DFT results

formula  space group  system  theory  remark  formation energy [eV]
Pb3Ga3Ge2SbO14  P321  neutral Sb-on-Ga antisite, 46-atom cell, from the pure elements  r²SCAN  -  3.1
Al$_5$As$_3$Se$_3$  Pm  neutral $\mathrm{V_{Al}}$ defect (next to 4 As), relative to the pure elements, supercell of 33 atoms  GGA-PBEsol  doubtful  4.0
ordered Ga$_{0.625}$Al$_{0.375}$As$_{0.25}$Sb$_{0.75}$  Pm  neutral $\mathrm{Sb_{Ga}}$ defect (site 5 of 5), relative to the pure elements, supercell of 32 atoms  LDA  doubtful: it includes the strain energy of another functional's geometry  1.2
SnSTe  I4$_1$md  neutral $\mathrm{S_{Sn}}$ defect, relative to the pure elements, supercell of 24 atoms  HSE  doubtful: it includes the strain energy of another functional's geometry  1.6